{"formula": "CsCl-type ReTi", "case": "single copper impurity atom", "xc": "r2SCAN", "remark": "it replaces Re; with a chemical potential of -0.52 eV for the replaced atom", "ΔH_sol (elemental solute reference) [eV]": -0.10}
{"formula": "CsGaSe3", "sg": "P21/c", "case": "Br on Se's site, site 4e at 0.5 0.67 0.69", "xc": "HSE06", "(−/+) transition level above the valence band [eV]": 1.25, "(−/+) transition level below the conduction band [eV]": 1.48}
{"formula": "C32H22F10N2O6", "sg": "P-1", "case": "F vacancy, site 2i at 0.4 0.01 0.69, in equilibrium with the phases into which the crystal would decompose", "xc": "r²SCAN+rVV10 with HSE06 band edges", "defect formation enthalpy with the Fermi energy at midgap [eV]": 1.62}
{"formula": "Ba0.5Sr0.5S3", "sg": "P-421m", "case": "random alloy", "xc": "r²SCAN+rVV10", "V/N [Å^3/atom]": 23.4}
{"formula": "(1 0 0) InSe surface", "sg": "Pnnm", "case": "top layer Se, then In and Se, from the bulk band edges", "xc": "HSE06", "ionization potential (IP) [eV]": 6.65}
{"formula": "(1 0 0) AuLi2Ge surface", "sg": "F-43m", "case": "top layer LiGe, then LiAu", "xc": "r2SCAN", "E_vac − EF [eV]": 3.75}
{"formula": "NiCoCr4S8", "sg": "F-43m", "case": "(110) surface, ending in half a plane of S over half a plane of Cr, half a plane of S and NiCoCr2S4, from the bulk band edges", "xc": "HSE06", "conduction band minimum below the vacuum level [eV]": 4.92}
{"formula": "θ-Al2O3", "sg": "C2/m", "case": "Hf on Al's site next to Hf on Al's site", "xc": "HSE06", "total spin moment for q = +2 [μ_B]": 0, "total spin moment for q = +1 [μ_B]": 1, "total spin moment for q = 0 [μ_B]": 0}
{"formula": "SrMgSbF", "sg": "P4/nmm", "case": "Co on Mg's site", "xc": "r²SCAN with HSE06 band edges", "remark": "further charges may be stable", "(−/0) acceptor level above the valence band [eV]": 0.94, "(−/0) acceptor level below the conduction band [eV]": 0.74}
{"formula": "ZrHfO4", "sg": "Pc", "case": "Ga–Al defect pair (Ga_Hf–Al_Zr), chemically ordered alloy", "xc": "PBE0", "remark": "the host may rearrange around Al_Zr–Ga_Hf(+1); the host may rearrange around Ga_Hf(+1)", "pairing energy for (Al_Zr–Ga_Hf)^+ formed from Al_Zr^0 + Ga_Hf^+ (> 0 is attractive) [eV]": 1.31}
{"formula": "CaSrO2", "sg": "I41/amd", "case": "O-site Cl", "xc": "HSE06", "remark": "further charges may be stable", "(0/+) donor level above the valence band [eV]": 5.00, "(0/+) donor level below the conduction band [eV]": 0.02}
{"formula": "B2 TcV", "case": "technetium–vanadium anti-site defect pair, charge: 0", "xc": "r2SCAN", "antisite pair formation energy (nearby sites) [eV]": 1.26}
{"formula": "(1 0 3) SnMgCu2Te4 surface", "sg": "I-4", "case": "top layer Sn, then Te, from the bulk band edges", "xc": "HSE06", "ionization potential (IP) [eV]": 5.34}
{"formula": "Na2UTe2O10", "sg": "C2/m", "case": "(20-1) surface, ending in O over Na", "xc": "r2SCAN", "displacement of surface oxygen atoms away from the middle of the slab [Å]": 0.16}
{"formula": "InP0.756Sb0.244", "sg": "F-43m", "case": "substitutionally disordered alloy", "xc": "HSE06", "computed Eg [eV]": 0.92}
{"formula": "beta-Si3N4", "sg": "P63/m", "case": "Hf–C defect pair (Hf_Si–C_Si)", "xc": "PBE0", "remark": "some electrons of C_Si–Hf_Si(-4) may be the host's own; C_Si–Hf_Si(-4) may not be converged; some electrons of Hf_Si(-2) may be the host's own", "pairing energy for (C_Si–Hf_Si)^4- formed from C_Si^2- + Hf_Si^2- (> 0 is attractive) [eV]": 1.61}
{"formula": "pseudowollastonite-type SrSiO3", "case": "O-site Cl, site (0.22, 0.41, 0.38), multiplicity 8, Wyckoff letter f", "xc": "r²SCAN with HSE06 band edges", "(−/+) transition level above the valence band [eV]": 4.50, "(−/+) transition level below the conduction band [eV]": 1.92}
{"formula": "HfAg2F6", "sg": "P-62m", "case": "F-site O, Wyckoff position 3f (0.23, 0, 0)", "xc": "r²SCAN with HSE06 band edges", "remark": "further charges may be stable", "(−/0) acceptor level above the valence band [eV]": 2.21, "(−/0) acceptor level below the conduction band [eV]": 2.36}
{"formula": "VZnAgO4", "sg": "I-4", "case": "vanadium-site Mo", "xc": "r²SCAN with HSE06 band edges", "remark": "further charges may be stable", "unpaired-electron count n_unp at a net charge of +1": 0.00, "unpaired-electron count n_unp at a net charge of 0": 1}
{"formula": "Ba2(BO3)Br", "sg": "P-3m1", "case": "Br vacancy, in the growth that favours it most", "xc": "r²SCAN with HSE06 band edges", "E_form at the VBM (q = +1) [eV]": -2.79, "E_form at the VBM (q = 0) [eV]": 0.34, "E_form at the VBM (q = -1) [eV]": 4.70, "E_form at the VBM (q = -2) [eV]": 9.96, "E_form at the VBM (q = -3) [eV]": 15.30}
{"formula": "(1 0 0) A15 IrTi3 surface", "case": "top layer Ti2Ir, then Ti", "xc": "r2SCAN", "E_vac − EF [eV]": 4.26}
{"formula": "wurtzite AlN", "sg": "P63mc", "case": "C on N's site next to Ca on Al's site", "xc": "HSE06", "pairing energy for Fermi level in the middle of the gap (> 0 is attractive) [eV]": -0.40, "pairing energy for Fermi level at the conduction band minimum (> 0 is attractive) [eV]": -0.89, "pairing energy for neutral pair from neutral constituents (> 0 is attractive) [eV]": 1.06}
{"formula": "CuAu-ordered Ga2AsP", "xc": "r2SCAN", "computed smallest direct gap [eV]": 1.57, "experiment": "GaP0.5As0.5 (alloy, F-43m): smallest direct gap = 2.04 eV (polycrystal, 1e+17 carriers per cm³, 300 K, electroreflectance)"}
{"formula": "ZrTe1.5S1.5", "sg": "P21/m", "case": "substitutionally disordered alloy", "xc": "HSE06", "computed Eg [eV]": 0.61}
{"formula": "(1 0 0) NaCl-type YTe surface", "case": "top layer YTe, then YTe", "xc": "r²SCAN+rVV10", "directionally averaged tensile surface stress [N/m]": 3.0}
{"formula": "BiIn3S6", "sg": "P21/m", "case": "(10-1) surface, ending in S over S and In", "xc": "r²SCAN+rVV10", "computed surface bandgap Eg [eV]": 1.64}
{"formula": "PdAgF6", "sg": "P-1", "case": "neutral vacancy on the F sublattice, 2i, frac. coords. 0.16 0.95 0.36, μ_F at the F-rich limit", "xc": "r2SCAN", "unrelaxed defect formation energy [eV]": 2.36, "change in total magnetization [μ_B]": -1}
{"formula": "SnMgAsP", "sg": "I212121", "case": "Mg-site Eu, in the growth regime where the defect forms most readily", "xc": "r²SCAN+rVV10 with HSE06 band edges", "defect formation enthalpy with the Fermi energy at midgap [eV]": 1.72}
{"formula": "SnS2", "sg": "R-3m", "case": "Sn-site Ni, Wyckoff 6c, x = 0, y = 0, z = 0.44", "xc": "r²SCAN+rVV10 with HSE06 band edges", "remark": "further charges may be stable", "unpaired-electron count n_unp at a net charge of +1": 1, "unpaired-electron count n_unp at a net charge of 0": 0.00, "unpaired-electron count n_unp at a net charge of -1": 1}
{"formula": "(0 0 1) Co2SrGeN surface", "sg": "Cmcm", "case": "top layer half a layer of SrGe, then Co", "xc": "r2SCAN", "surface energy γ [J/m2]": 1.54}
{"formula": "(1 0 1) OsSm3O7 surface", "sg": "Cmcm", "case": "top layer half a layer of O, then O and O", "xc": "r2SCAN", "displacement of surface oxygen atoms away from the middle of the slab [Å]": -0.19}
{"formula": "Pb0.867Ru0.133Te", "sg": "Fm-3m", "case": "substitutionally disordered alloy", "xc": "r²SCAN+rVV10", "alloy mixing energy E_mix [meV per atom]": 43.9, "interaction parameter Ω [eV per shared site]": 0.759, "total spin moment per atom [μ_B/atom]": 0.00, "ρ [g/cm³]": 8.29, "volume expansion relative to Vegard's rule [%]": 0.6}